orthorhombic scandium niobate(100) surface (Pmn21, no. 31), 8.5 Å thin film / PBEsol / mean distance to the nearest neighbour: 1.891 Å / distance between the film's outermost nuclei: 8.411 Å / shortest distance between two atoms: 1.793 Å
wurtzite aluminum arsenide(11-20) surface (P63mc, no. 186), 12.0 Å thin film / PBEsol / electron affinity: 3.93 eV; vs expt.: AlAs (zincblende, F-43m): electron affinity = 3.5 eV (298 K)
monoclinic Ga3AlN2P2(010) surface (Cm, no. 8), 3.5 Å thin film / r2SCAN / mean distance to the nearest neighbour: 1.947 Å / distance between the film's outermost nuclei: 3.167 Å / shortest distance between two atoms: 1.803 Å
tetragonal Mn2NiAu(110) surface (P4/mmm, no. 123), 6.3 Å thin film / LDA / density of states within about 0.2 eV of the Fermi level: 0.680 states/eV per atom / largest spin moment on one atom: 3.812 μB
hexagonal Mo3TlTe3(0001) surface (P63/m, no. 176), 9.1 Å thin film / PBEsol / ionization energy: 4.52 eV
CsTlIBr2 (P4/mmm) / LDA / formation energy: -1.35 eV per atom
rhombohedral B4N3P (R-3m, no. 166), 2D form, 5 monolayers / LDA / cleavage energy: 0.19 J/m²
trigonal FePtNi (P3m1, no. 156), Cu_Pt, x_Cu = 25% / WC / density of states within about 0.4 eV of the Fermi level: 0.970 states/eV per atom / spin polarisation near the Fermi level: -45.36 % / net spin moment of the cell: 13.9 μB / largest spin moment on one atom: 2.717 μB